DFT results

At the r2SCAN+rVV10 level, La2Ga2Si (Cmcm) (remark: the magnetic order is undecided) shows a net spin moment of 0.1 Bohr magnetons per atom. According to r2SCAN+rVV10, averaged at 300 K, Cd2Zn2Te3Se (C2) has a mean hole effective mass mh* of 0.52 m0. At the r2SCAN+rVV10 level, NaCaBr3 (R-3) shows a V/N of 30 Å³ per atom. According to r2SCAN, against HSE06's band edges, P on Te's site in Si19Te8 (R3c) has a donor ionization energy ΔED from the conduction band edge of 0.99 eV, an acceptor ionisation energy (EA − EV) of 0.42 eV and a deepest defect level measured from the nearest band edge of 0.42 eV. At the r²SCAN level, SrLaAgS3 (C2/m) shows a net spin moment of 0.0 Bohr magnetons per atom. At the r2SCAN+rVV10 level, ZnIn2TeS3 (P2/m) shows a shear modulus of elasticity of 18 GPa and a modulus of elasticity of 47 GPa. According to r²SCAN, Gd2Ru2In (P4/mbm) has a ΔHf of -0.3 eV/atom. At the r²SCAN level, Ra3Ta4O12 (Im-3m) shows a bulk modulus of 199 GPa. At the HSE06 level, CaCu2S2 (P-3m1) shows a theoretical lowest direct bandgap of 2.48 eV. According to r²SCAN, BaCaZr2O6 (Imm2) has a ΔHf of -3.6 eV/atom. At the r²SCAN level, a (211)-oriented surface of BaMg11 (I41/amd) shows a surface energy γ of 0.8 J m-2. At the r²SCAN level, a (101)-oriented surface of Cu2GeTeSe2 (Imm2) (remark: on the TeSe2 side of (101), next to Se and Te) shows a dissociative adsorption barrier of gas-phase H2 (r2SCAN) of 1.2 eV, an ETS for H2 dissociation in r2SCAN of 1.20 eV and a r2SCAN energy of H2 fragments coadsorbed on neighboring sites of 0.61 eV.